Calculated properties

Calculations on the band of the N-C stretch of CH3 bonded to N (mixed with the N-C stretch of CH2 bonded to C and N; C-C stretch of CH3 bonded to C; the higher in wavenumber of 2 such; one mode per cell) at the reacting site after the step O-H* + Hf(NEtMe)4 → O-Hf(NEtMe)3* + HNEtMe on OH/H-terminated Si(100)-(2×1) (one of each per dimer, all OH on the same side of the dimer row) (supercell cross-section 1.2 nm²) with PBEsol (remark: not checked against measurements; the product may have lower forms) yield an IR band intensity per simulation cell (electric field along the surface normal) of 11 km/mol.

With PBEsol, we obtain for the band of the bend of NH bonded to two Si (the higher in wavenumber of 2 such; 2 modes per cell) at the reacting site before the step N-H* + MoF6 → N-MoF5* + HF on NH2/NH-terminated β-Si3N4(0001) (6.0 NH2 nm⁻², 6.0 NH nm⁻²) (supercell cross-section 1.5 nm²) (remark: not checked against measurements; other bonds also changed, which the equation doesn't show; rough, from few k-points) a per-cell infrared absorption intensity summed over x and y in the surface plane of 480 km/mol.

Calculations on the band of the O-H stretch of weakly hydrogen-bonded OH bonded to Si (the 3rd highest in wavenumber of 3 such; one mode per cell) at the reacting site after the step Zr-O-H* + HfCl4 → Zr-O-HfCl3* + HCl (earlier: ZrCl4 binds at O-H and loses Cl as HCl, then H2O replaces the grafted group's Cl with OH, releasing HCl (three times)) on α-cristobalite SiO2(101) surface with 4.9 single silanol groups per nm² (supercell cross-section 1.6 nm²) with PBEsol (remark: not checked against measurements; the product may have lower forms; rough, from few k-points) yield a per-cell infrared absorption intensity summed over x and y in the surface plane of 280 km/mol.

With r2SCAN+rVV10, we obtain for the band of the bend of OH bonded to Ga and Hf (the lower in wavenumber of 2 such; one mode per cell) at the reacting site after the step O-HfCl3* + H2O → O-HfCl2(OH)* + HCl (earlier: HfCl4 binds at O-H and loses Cl as HCl) on amorphous InGaZnO4 with 6.9 OH/nm² (supercell cross-section 1.2 nm²) (remark: not checked against measurements; one small patch, and a learned potential made the glass; other bonds also changed, which the equation doesn't show; the product may have lower forms) an IR band intensity per simulation cell (electric field along the surface normal) of 0.5 km/mol.

Calculations on the band of the bend of CH bonded to two C and Ru (mixed with the C-C stretch of CH bonded to two C and Ru; the highest in wavenumber of 5 such; 2 modes per cell) at the reacting site after the step O-H* + RuCp2 → O-Ru(C5H5)* + CpH on hydroxylated α-Al2O3(0001), with 15.3 bridging OH per nm² (1.4 nm² cell) with rev-vdW-DF2 (remark: not checked against measurements; the product may have lower forms) yield an IR band intensity per simulation cell (electric field along the surface normal) of 0.1 km/mol.

Calculations on the band of the bend of SiH bonded to two Ge and Si (4 modes per cell) at the reacting site before the step H* + H* → H2(g) (at the two atoms of one dimer (Si-H and Si-H)) on otherwise clean Si0.25Ge0.75(001)-2×1 (2.5 nm² cell) with PBEsol (remark: not checked against measurements; rough, from few k-points) yield a per-cell infrared absorption intensity summed over x and y in the surface plane of 1700 km/mol.

Calculations on the band of the Mo-O stretch of O bonded to Mo (the higher in wavenumber of 2 such; one mode per cell) at the reacting site after the step O-H* + MoOCl4 → O-MoOCl3* + HCl on hydroxylated m-HfO2(-111) with 2.3 terminal and 2.3 bridging OH groups per nm² (supercell cross-section 1.3 nm²) with r2SCAN+rVV10 (remark: not checked against measurements; other bonds also changed, which the equation doesn't show; the product may have lower forms) yield an IR band intensity per simulation cell (electric field along the surface normal) of 82 km/mol.

Calculations on the band of the rock of CH2 bonded to C and Zn (one mode per cell) at the reacting site after the step ZnEt2 → ZnEt* + Et* on bare Ru(0001) (1.0 nm² cell) with rev-vdW-DF2 (remark: not checked against measurements; the product may have lower forms) yield an IR band intensity per simulation cell (electric field along the surface normal) of 0.0 km/mol.